First-principles data

compound, case, functional, remark, Arrhenius activation energy for molecular desorption (250 °C) [eV], "lg(k_des/s⁻¹), molecular desorption, T = 150 °C", "lg(k_des/s⁻¹), molecular desorption, T = 250 °C", "lg(k_des/s⁻¹), molecular desorption, T = 350 °C"
a-SiO2 (4.1 OH/nm²), "Mo(CO)6 adsorbed on a full inhibitor layer of 2,2,6,6-tetramethyl-3,5-heptanedione (enol) (bound by Hthd + OH* → C11H19O2* + H2O; 1.4 per nm²), less one molecule per cell,, 1.45 nm² cell", transition-state theory on ωB97M-V//r2SCAN+rVV10, not checked against measurements; one patch of a glass that a learned potential made; the slab has a lower form; with estimated vibrations, 0.77, 7.2, 9.0, 10.1